Simulation summary

Within RPBE, P diffusion along the coincidence interface of Ru(0001) with Si-terminated 3C-SiC(111) (lattices matched 4:3 by surface cells, in-plane rotation 30°, SiC lattice strained to fit by 1.4% and 1.4%) (remark: the same calculation in r2SCAN missed its lab check; an idealized interface) is found to have an E(substitutional P) − E(most stable P state there) of 0.00 eV, an energy of substitutional P paired with an Ru-site vacancy, relative to the lowest-energy P state there of 1.49 eV and a ΔE of the P interstitial or interstitialcy vs. the most stable P configuration there of 1.48 eV.
Within PBEsol, P migration along a Σ3 [1$\bar{1}$0](111) symmetric tilt boundary of bcc-Mo (remark: the same calculation in r2SCAN missed its lab check) is found to have an E(substitutional P) − E(most stable P state there) of 0.00 eV and a ΔE of the P interstitial or interstitialcy vs. the most stable P configuration there of 0.01 eV.